Q: What does r2SCAN+rVV10 give for MnCrTe2I (Pnma)?
A: The V/N is 28.0 Å3/atom.

Q: What does DFT (PBE) give for ZrRh4Al8 (I4/mmm, tetragonal)?
A: The V/N is 15.4 Å3/atom.